Task: estimate the r²SCAN result for glassy 63.4SiO2–22Ta2O5–14.6SrO (mol%) (remark: a learned potential made the glass).
Answer: formation energy E_f -2.981 eV per atom

Task: estimate the r²SCAN result for glassy Si0.44Y0.28Al0.2Ti0.08O1.346N0.276 (remark: a learned potential made the glass).
Answer: formation energy E_f -2.878 eV per atom

Q: What does r²SCAN+D3 give for glassy Sb13Ga8Te79 (remark: a learned potential made the glass)?
A: The formation energy E_f is -0.0138 eV per atom.

Task: estimate the r²SCAN result for glassy 58.8MgO–17.6Al2O3–23.5SiO2 (mol%) (remark: a learned potential made the glass).
Answer: formation energy E_f -2.966 eV per atom

Task: estimate the r²SCAN+D3 result for amorphous Ge31Sb14Se55 (remark: a learned potential made the glass).
Answer: formation energy E_f -0.153 eV per atom

Q: What does r²SCAN+D3 give for amorphous Ge39Se52.5S8.5 (remark: a learned potential made the glass)?
A: The formation energy E_f is -0.189 eV per atom.

Q: What does r²SCAN give for amorphous Si60Al40 oxynitride with 40% N (remark: a learned potential made the glass)?
A: The formation energy E_f is -2.158 eV per atom.

Q: What does r²SCAN give for glassy Si0.69La0.25Ti0.06O0.938N0.625 (remark: a learned potential made the glass)?
A: The formation energy E_f is -2.337 eV per atom.

Q: What does r²SCAN+D3 give for glassy As39Ge11.5Te37.1Se12.4 (remark: a learned potential made the glass)?
A: The formation energy E_f is 0.0536 eV per atom.

Task: estimate the r²SCAN+D3 result for glassy Ge20Ga12Se47.6Te20.4 (remark: a learned potential made the glass).
Answer: formation energy E_f -0.231 eV per atom

Task: estimate the r²SCAN+D3 result for amorphous As48Te52 (remark: a learned potential made the glass).
Answer: formation energy E_f 0.117 eV per atom

Q: What does r²SCAN give for glassy Si0.58Sr0.28Y0.14O0.895N0.503 (remark: a learned potential made the glass)?
A: The formation energy E_f is -2.464 eV per atom.

Task: estimate the r²SCAN+D3 result for glassy As27Ge19Te44.3Se9.7 (remark: a learned potential made the glass).
Answer: formation energy E_f 0.0452 eV per atom

Q: What does r²SCAN give for glassy 39.1La2O3–43.8SiO2–17.2Al2O3 (mol%) (remark: a learned potential made the glass)?
A: The formation energy E_f is -3.391 eV per atom.

Q: What does r²SCAN+D3 give for amorphous As9Si6S85 (remark: a learned potential made the glass)?
A: The formation energy E_f is -0.0786 eV per atom.

Q: What does r²SCAN+D3 give for amorphous As27Ge18Si11Se22.4Te21.6 (remark: a learned potential made the glass)?
A: The formation energy E_f is -0.0383 eV per atom.